crystal, symmetry, system, functional, remark, isotropic ¹⁸³W hyperfine coupling a [MHz]
monoclinic HfO₂, P2₁/c, "W-Ca pair (W_Hf–Ca_Hf), charge -1, spin 1/2, about C1 symmetry, nucleus: W with 7 O at 1.90 to 2.22 Å, part of the defect and with the most spin", PBEsol on HSE06 geometries, "transition-metal guests' couplings missed their lab check; much of the isotropic part may be the PAW potential's error; the PAW potential made test molecules' isotropic parts too large; the orbital term is left out, and may be large; the isotropic part lacks core polarization", -114
HfZrO₄, Pc, "W-Mg pair (W_Hf–Mg_Hf), polar orthorhombic phase, Hf and Zr in alternate (001) planes, charge +1, spin 1/2, about C1 symmetry, nucleus: W with 7 O at 1.77 to 2.27 Å, part of the defect, 3.77 Å from the atom with the most spin", PBEsol on HSE06 geometries, transition-metal guests' couplings missed their lab check; the PAW potential made test molecules' isotropic parts too large; the isotropic part lacks core polarization, -1.09